DFT results

Formula & Symmetry & Theory & Mean Cd-site bond distance (CN = 6) [angstrom] \\
\hline
SnPbCdMgTe$_{4}$ & P2/m, #10 & r2SCAN & 3.042 \\
ordered CdS₀.₂₅Se₀.₂₅Te₀.₅ & C2/m, monoclinic & r2SCAN & 2.924 \\